DFT results

Task: estimate the RPBE result for Cl at the asymmetric 52.2° grain boundary (3 -4 0)/(2 -11 10) (Σ75) in fcc Cu (lowest arrangement found, 2.09 solute atoms per nm²) (remark: not checked against measurements; the solute changed the boundary's structure).
Answer: average segregation energy per solute atom (reference: most stable site in bulk Cu, negative if bound) -1.45 eV